{"formula": "Pt2Au", "case": "(0001) film, thickness ≈ 14 Å, indexed as {111} in the underlying cubic cell, Ni substituted for the outermost Pt", "xc": "HSE06", "average DOS within approximately ±0.2 eV of the Fermi level [states/eV per atom]": 0.396, "spin polarisation near the Fermi level [%]": -7.43, "maximum atom-resolved spin moment [μ_B]": 1.011}
{"formula": "(100)-oriented Pd5Sn surface", "sg": "#65", "case": "film thickness 8.0 Å", "xc": "HISS", "average DOS within approximately ±0.2 eV of the Fermi level [states/eV per atom]": 0.319}
{"formula": "(11-20)-oriented Ti4AlC2S surface", "sg": "#187", "case": "film thickness 7.8 Å", "xc": "HSE06", "average DOS within approximately ±0.2 eV of the Fermi level [states/eV per atom]": 0.352}
{"formula": "Ba2SrAu6", "sg": "P6/mmm", "case": "(10-10) surface, 7.1 Å film", "xc": "HISS", "average DOS within approximately ±0.2 eV of the Fermi level [states/eV per atom]": 0.258}